1. Zn2Ti3O8 (#212), Ti interstitial: r2SCAN with HSE06 band edges (remark: further charges may be stable) Ec − ε(2+/+) 0.18 eV